Simulation summary

According to r²SCAN+rVV10, the reaction Ga-O + H2 → Ga-H + H-O of one molecule with one Ga-O bond in Ga2O3 in the amorphous state (at one 1.92 Å bond picked as typical, with the attacked Ga bonded to 5 O, and the leaving O to 3 Ga at angles of 113° and 115° to the bond, with the molecule beside it, before it reacts) (remark: a learned potential made the glass) has a Ga···O separation of the attacked centre and the leaving atom of 1.92 Å, an interatomic distance from the attacked Ga center to the attacking H of the reacting molecule of 3.52 Å, a d(H_attacking–H_transferred) of 0.75 Å and a separation between the departing oxygen and the hydrogen being transferred of 2.93 Å.